Calculated properties

crystal & system & functional & remark & solute segregation energy to the lowest-energy site from a substitutional site in bulk Ru (negative if bound) [eV] \\
\hline
Ga at the Σ7 (21-30)[0001] symmetric tilt grain boundary in hcp Ru & one solute atom per 0.61 nm² & RPBE & the same calculation in r2SCAN missed its lab check & -0.81 \\